First-principles data

| formula | symmetry | system | method | remark | result |
|---|---|---|---|---|---|
| [Ru(C2H4NO2)2(H2O)2]⁺(aq) + C2H4NO2⁻(aq) ⇌ [Ru(C2H4NO2)3](aq) + 2 H2O | - | ligand, in any protonation state: glycinate | LC-ωPBE-D3(BJ)/SMD//B3LYP-D4 with no outer waters | the same calculation in ωB97M-V/SMD missed its lab check; the method's mean absolute error on like measurements is 10.4 log units | log K for binding at 25 °C 20.6 |
| cubic PtAl2 | Fm-3m | bound Br–vacancy pair, with the vacancy on the Al site,, Br next to 4 Pt and 6 Al | r2SCAN | - | Br Bader charge -0.38 e; QTAIM atomic basin volume of Br 21.5 Å^3 |
| O_i near the a-HfO2/a-In3GaZn2O8 interface | - | 5.1 Å into the amorphous HfO2 from interface 1, bonded to 2 Hf + 1 O at charge 0, bonded to 3 Hf at charge -2 | HISS | one site in one model; shallow levels aren't counted | stable charge state q at EF = EV (amorphous In3GaZn2O8) 0.00 e; stable charge state at the CBM of amorphous In3GaZn2O8 -2 e |
| bare (0001)-oriented Ru | - | band of the symmetric Ta-Cl stretch of Cl bonded to Ru and Ta (mixed with the Ru-Cl stretch of Cl bonded to Ru and Ta; one mode per cell) at the reacting site after the step TaCl5 → TaCl4* + Cl*, 1.0 nm² cell | r2SCAN+rVV10 | the product may have lower forms | ⟨d⟩ of the stretching bonds 2.438 angstrom; bond-parallel Cartesian force constant k∥ between the two bonded atoms 6.0 eV/Å²; contrib. of named motion to band 79 % |
| bare (110)-oriented RuO2 surface | - | ordered monolayer of the carboxylic acid C19H38O2 (R-COOH → RCOO* + H*, R = octadecyl, H* on a surface anion) | rev-vdW-DF2 | not checked against measurements; r2SCAN+rVV10's magnetism here may be an artefact; a small difference, which magnifies errors; at one density or more, not every molecule is bonded to the surface; at one density or more, protons moved, so the layer isn't quite the equation's product; at one density or more, without spin, though the layer may be magnetic | reaction energy ΔEr per molecule inserted into the monolayer (from 3.40 to 5.10 molecules/nm², negative if downhill) -1.8 eV |
| cubic W | Im-3m | randomly distributed substitutional In on W sites, 3.0 per 100 lattice sites | r2SCAN on PBEsol geometries | - | estimated relative weight of W states in the Fermi-level PDOS 99 %; estimated relative weight of In states in the Fermi-level PDOS 1 % |
| hydroxylated α-cristobalite SiO2(101) (single silanols, 4.9 OH/nm²) | - | band of the rock of CH3 bonded to Si (the 3rd highest in wavenumber of 3 such; one mode per cell) at the reacting site before the step O-SiMe3* + [AlMe2(OiPr)]2 → O-Al2Me3(OiPr)2* + SiMe4 (earlier: SiMe3(NMe2) binds at O-H and loses NMe2 as HNMe2), 1.6 nm² cell | PBEsol | such values missed their lab check in r2SCAN+rVV10; less sure, as it couples to atoms that were held | ν̃_harm 640 cm-1 |
| pristine (0001) facet of β-phase Si3N4 | - | N atom (in C11H22HfN3; bonded to 2 C and Hf) of reacted HfCp(NMe2)3 (split into C11H22HfN3 (on N and Si) and H (on N)), coverage 0.67 per nm² | r2SCAN+rVV10 | the surface is metastable, as it has a lower form; other products may be lower | nitrogen–carbon bond length 1.46 angstrom; nitrogen–hafnium bond length 2.09 angstrom; vertical distance above the highest heavy atom of the adsorbate-free surface 4.2 angstrom |
| reaction Mo(PhEt)2* → Mo(PhEt)* + PhEt* on Mo(110) precovered with 9.1 CO per nm² | - | 1.75 nm² cell, PhEt: ethylbenzene | harmonic transition-state theory on r2SCAN+rVV10//rev-vdW-DF2 | the same calculation in rev-vdW-DF2 missed its lab check on clean surfaces' barriers; the path may rise further; any barrier to entering the layer is left out; only an estimate, as no saddle converged; may be too fast, as any rise to the separated fragments isn't counted | common logarithm of the reaction probability per surface collision from the gas phase at 300 °C, layer blocking not included 0.0 |
| TaAs | I41md | free-standing 0.59 nm thick (001) film, 4 atomic layers, unlike faces with the top one Ta-terminated, with 8.4 N atoms/nm² adsorbed in an ordered layer on the top face | PBEsol on rescaled r2SCAN geometries | this method missed its lab check on elements' work functions | WF (avg. of top and bottom faces) 5.81 eV |
| hydroxylated wurtzite ZnO(0001) surface with 5.6 OH per nm² in bridge sites | - | surface O atom (bonded to Zn, and to Si of the adsorbate; 0.1 Å above the adsorbate-free surface's top heavy atom) beside the adsorbed product of the step O-H* + SiH3(NiPr2) → O-SiH3* + HNiPr2, coverage 0.92 per nm² | r2SCAN+rVV10 | the slab has an unscreened polarization field; the product may have lower forms | oxygen–zinc bond length 2.09 angstrom; d(O–Si_ads) 1.62 angstrom |
| aqueous half-reaction [TiOF4]²⁻ + H2O + H⁺ + e⁻ ⇌ [TiF4(OH)(H2O)]²⁻ | - | - | ωB97M-V/C-PCM//B3LYP-D4 with no outer waters | the same calculation in ωB97M-V/SMD missed its lab check | standard reduction potential vs. SHE -0.62 V |
| corundum (Al2O3) | - | Ca-for-Al substitution adjacent to a C-for-Al substitution, charge -2, atom: Ca with 6 O at 2.07 to 2.36 Å and 1 C at 2.79 Å, part of the defect | HSE06 ΔSCF on r2SCAN geometries | such values missed their lab check, which had only other elements | Ca 2p core-level shift with respect to Ca_Al in the -1 charge state 0.24 eV |
| AlN | - | O-for-N substitution adjacent to a Be-for-Al substitution, charge 0, atom: O with 3 Al at 1.84 to 1.86 Å, part of the defect | PBEsol ΔSCF on r2SCAN geometries | such values missed their lab check | O 1s core-level shift with respect to O_N in the +1 charge state -1.40 eV |
| aqueous [Rh(NH3)(H2O)5]³⁺ | - | octahedral, singlet | B3LYP-D4/C-PCM with no outer waters | - | O–H distance for the bond involving the most positive hydrogen atom 0.976 angstrom; zero-point vibrational energy (ZPVE) 448.9 kJ/mol; ligancy of Rh 6 |
| anatase TiO2:Cl (I41/amd) with Cl_O on 1.56% of O sites, 9.1×10²⁰ cm⁻³ | - | periodic array of neutral dopants, at the undoped r2SCAN lattice, site symmetry m, no spin-orbit coupling | LAK on r2SCAN geometries | not checked against measurements; another form is close in energy, and other methods may prefer it | EF − EC (undoped host with the same number of electrons in jellium) 0.308 eV |